Calculated properties

We ran r2SCAN+rVV10//rev-vdW-DF2 on the reaction Hf(NH2)Br2* → Hf(NH2)Br* + Br* on Hf/N-terminated HfN(100) (remark: this method puts whole depositions too far uphill) and found that its reaction energy relative to isolated adsorbed species, without coadsorbate interactions is -0.08 eV.
When the reaction Zr-O + CH3OH → Zr-OCH3 + H-O of one molecule with one Zr-O bond in amorphous ZrO2 (mean over 3 typical bonds) is calculated with PBE0-D3(BJ) on r2SCAN+rVV10 geometries (remark: the same calculation in r2SCAN+rVV10 missed its lab check on reaction energies; a learned potential made the glass; the search is unsure in glasses with a metal; many such bonds gave no path; at some sites the attacked bond doesn't fully break), the reaction energy ΔE referenced to the isolated molecule and the bare glass, negative if favorable is 2.11 eV.